4H-Ag (P6₃/mmc, #194), under uniaxial strain of -1% in the [0001] direction by MACE-MPA-0 (machine-learned potential) => E_strained − E_unstrained 0.625 meV/atom, tension-positive uniaxial stress -1.117 GPa